Simulation summary

| Crystal | System | Theory | Remark | Stable charge from the valence band maximum to the conduction band minimum of SnO [e] |
|---|---|---|---|---|
| regular Sn-Al bond with added F near the interface of amorphous Al2O3 on SnO(001) | at a depth of 0.7 Å in the SnO from interface 1 | HISS | one site in one model; shallow levels aren't counted; the passivant doesn't stay bonded at the defect | -1 |